{"compound": "Pa3 Te1", "space_group": "Pm-3m", "method": "isotropic Eliashberg theory in PBEsol", "superconducting transition temperature from isotropic Eliashberg theory [K]": 0.0}
{"compound": "Au2 Ga1 Li1", "space_group": "P4/mmm", "method": "r²SCAN", "current spin polarization P (majority minus minority) [%]": 0.0, "lowest Drude plasma frequency in any crystal direction [eV]": 7.16, "largest principal value of the plasma frequency tensor [eV]": 8.32, "ρ0λ [10⁻¹⁶ Ω m²]": 9.2, "best-axis ρλ product [10⁻¹⁶ Ω m²]": 8.5, "ρλ along the worst axis [10⁻¹⁶ Ω m²]": 11.0}
{"compound": "B2 H1 Lu3 Si3", "space_group": "P-62m", "method": "PBEsol", "phonon-limited electrical resistivity at 300 K in the lowest-resistivity direction [μΩ-cm]": 28.25, "ratio of the resistivity along the least conductive direction to that along the most conductive": 1.37, "Ziman resistivity ρe-ph at T = 77 K [μΩ-cm]": 3.11, "phonon-limited TCR at 300 K [% per K]": 0.43, "electron momentum relaxation time at 300 K (Drude model) [fs]": 9.7, "ħω_p (PBEsol) [eV]": 4.02}
{"compound": "F2 Ge1 O1", "space_group": "Cc", "method": "rev-vdW-DF2", "cell volume per atom [Å³/atom]": 12}